DFT results

PuB6O12 (#148) / r2SCAN+rVV10 / B_0: 20 GPa